DFT results

Calculations on the (11-20) facet of rhombohedral AlCdSbSe in R3m, no. 160 (15.2 Å slab) with HSE06 hybrid DFT yield a surface formation energy of 0.4 J/m2.

Calculations on the (010) facet of orthorhombic magnesium zinc silicide Mg2ZnSi in Amm2, no. 38 (9.7 Å slab) with WC (remark: doubtful: it includes the strain energy of another functional's geometry) yield a surface formation energy of 1.1 J/m2.

Calculations on the (101) facet of tetragonal calcium lanthanum copper oxide CaLa2Cu2O6 in I4/mmm, no. 139 (11.1 Å slab) with r²SCAN+D3(BJ) yield a surface formation energy of 1.3 J/m2.

With MS2, we obtain for the (010) facet of orthorhombic TlSbO4 in Cmmm, no. 65 (10.8 Å slab) (remark: doubtful: it includes the strain energy of another functional's geometry) a surface formation energy of 0.4 J/m2.

With r2SCAN meta-GGA, we obtain for the (110) facet of orthorhombic Ba2CdAsBi in Cmc2_1, no. 36 (4.6 Å slab) a surface formation energy of 0.5 J/m2.

With CHGNet 0.3.0 (machine-learned potential), we obtain for the (001) facet of orthorhombic vanadium titanium molybdenum oxide V2TiMoO8 in Immm, no. 71 (9.8 Å slab) a surface formation energy of 0.4 J/m2.

With MACE-MPA-0 (machine-learned potential), we obtain for the (001) facet of orthorhombic Mg3Pd3Ga2 intermetallic in Cmcm, no. 63 (19.6 Å slab) a surface formation energy of 0.9 J/m2.

Calculations on the (10-10) facet of trigonal cesium potassium sodium telluride CsKNa2Te2 in P-3m1, no. 164 (9.3 Å slab) with HSE06 hybrid DFT yield a surface formation energy of 0.5 J/m2.

Calculations on the (110) facet of tetragonal yttrium tantalate (YTaO4) in I4_1md, no. 109 (7.3 Å slab) with MACE-MPA-0 (machine-learned potential) yield a surface formation energy of 0.9 J/m2.

With DFT (PBEsol), we obtain for the (110) facet of tetragonal MgNbPt2 intermetallic in P4/mmm, no. 123 (6.1 Å slab) a surface formation energy of 2.1 J/m2.

With r2SCAN meta-GGA, we obtain for the (110) surface of Hf2VC3 in I4/mmm (9.0 Å film) a surface formation energy of 1.4 J/m2.

Calculations on the (10-10) facet of hexagonal Ta2PdAl3 intermetallic in P6_3/mmc, no. 194 (4.5 Å slab) with PET-OMAD-S (machine-learned potential) yield a surface formation energy of 2.2 J/m2.

Calculations on the (100) facet of tetragonal rhodium nickel phosphide RhNiP in P4/nmm, no. 129 (3.5 Å slab) with MACE-MPA-0 (machine-learned potential) yield a surface formation energy of 1.5 J/m2.

With DFT (PBEsol), we obtain for the (10-10) facet of trigonal TaMoFe4 intermetallic in P-3m1, no. 164 (8.1 Å slab) a surface formation energy of 3.3 J/m2.

Calculations on the (10-10) facet of hexagonal HfPtAl intermetallic in P-62m, no. 189 (12.3 Å slab) with vdW-DF2 (remark: doubtful: it includes the strain energy of another functional's geometry) yield a surface formation energy of 1.6 J/m2.

Calculations on the (001) surface of SrPdSi in P213 (13.0 Å film) with r²SCAN+rVV10 (remark: doubtful: it includes the strain energy of another functional's geometry) yield a surface formation energy of 1.3 J/m2.

Calculations on the (110) surface of TaPdZn2 in P4/mmm (4.1 Å film) with HSE12 (remark: doubtful: it includes the strain energy of another functional's geometry) yield a surface formation energy of 1.7 J/m2.

Calculations on the (100) facet of tetragonal francium copper fluoride FrCuF3 in I4/mcm, no. 140 (6.6 Å slab) with r2SCAN meta-GGA yield a surface formation energy of 0.2 J/m2.

With PET-OMat-S (machine-learned potential), we obtain for the (110) facet of orthorhombic La3Pd intermetallic in Cmcm, no. 63 (11.0 Å slab) a surface formation energy of 0.8 J/m2.

Calculations on the (100) facet of tetragonal SrMgIn3 intermetallic in I-4m2, no. 119 (4.7 Å slab) with SCAN+rVV10 (remark: doubtful: it includes the strain energy of another functional's geometry) yield a surface formation energy of 0.8 J/m2.

Calculations on the (110) facet of cubic AuCu intermetallic in Pm-3m, no. 221 (10.8 Å slab) with OFR2 (remark: doubtful: it includes the strain energy of another functional's geometry) yield a surface formation energy of 1.2 J/m2.

Calculations on the (11-20) surface of SrSn2As2 in R-3m (8.4 Å film) with DFT-LDA (remark: doubtful: it includes the strain energy of another functional's geometry) yield a surface formation energy of 0.7 J/m2.

With PET-OMat-S (machine-learned potential), we obtain for the (11-20) facet of trigonal barium calcium bromide BaCa2Br6 in P-31m, no. 162 (14.7 Å slab) a surface formation energy of 0.2 J/m2.

Calculations on the (11-20) facet of rhombohedral Ga2In3PSb4 in R3m, no. 160 (6.6 Å slab) with HSE06 hybrid DFT (remark: doubtful: it includes the strain energy of another functional's geometry) yield a surface formation energy of 0.4 J/m2.